| Formula | Space group | System | Functional | Remark | E_surf [J m-2] |
|---|---|---|---|---|---|
| Ti2MoAu | P4/mmm | (110) surface, 11.3 Å film | HSEsol | doubtful: it includes the strain energy of another functional's geometry | 2.2 |
| half-Heusler MgPdSb | - | (110) facet, 19.9 Å film | r2SCAN meta-GGA | - | 1.0 |
| CaIrInGa₂Al | Pmma | (001) facet, 7.1 Å film | optB88-vdW | doubtful: it includes the strain energy of another functional's geometry | 1.1 |
| RbLiWO₄ | I4̄ | (100) facet, 14.4 Å film | MACE-MPA-0 (machine-learned potential) | - | 0.4 |
| HfPd₂Au₆ | C2/m | (100) facet, 11.7 Å film | r²SCAN+SOC | doubtful: it includes the strain energy of another functional's geometry | 1.1 |
| BeZn₃SeTe₃ | Cm | (010) facet, 6.2 Å film | PBEsol+D3(BJ) | doubtful: it includes the strain energy of another functional's geometry | 0.7 |
| Ru₃Pt₅ | P4/mmm | (110) facet, 3.8 Å film | PET-OMat-S (machine-learned potential) | - | 2.2 |
| MgYRh | P-62m | (10-10) surface, 12.5 Å film | DFT (PBEsol) | - | 1.3 |
| Sc₃SiSe | P2₁/m | (100) facet, 14.9 Å film | r2SCAN meta-GGA | - | 0.9 |
| SrRuNiSi₂ | I4̄m2 | (100) facet, 8.0 Å film | HSE06 hybrid DFT | doubtful: it includes the strain energy of another functional's geometry | 1.4 |
| CuZn₂Al | Pmmn | (100) facet, 6.4 Å film | r²SCAN+rVV10 | - | 0.9 |
| ScInS₂ | P6₃/mmc | (112̄0) facet, 5.5 Å film | AM05 | doubtful: it includes the strain energy of another functional's geometry | 0.7 |